1. Ru [Fm-3m], in hydrostatic tension: DFT (r2SCAN) (remark: run without spin, though a magnetic state lies lower at the highest stress; past the first instability in r2SCAN) change in volume at 4% average linear strain 12.5 %, change in volume at 6% average linear strain 19.1 %, change in volume at 8% average linear strain 26.0 %, change in volume at 10% average linear strain 33.1 %, change in volume at 12% average linear strain 40.5 %, change in volume at 14% average linear strain 48.2 %
2. RhSi [P213], B20 structure, in shear on (001) along [100], other stresses relaxed: DFT (r2SCAN) ΔV/V_0 at shear strain γ = 17.5% 1.5 %, ΔV/V_0 at shear strain γ = 18.4% 1.6 %, ΔV/V_0 at shear strain γ = 19.2% 1.8 %, ΔV/V_0 at shear strain γ = 21% 2.0 %